| Crystal | Space group | Functional | Remark | Formation energy [eV per atom] |
|---|---|---|---|---|
| orthorhombic SnCu2GeO6 | No. 25 | r2SCAN+rVV10 | doubtful: it includes the strain energy of another functional's geometry | -1.26 |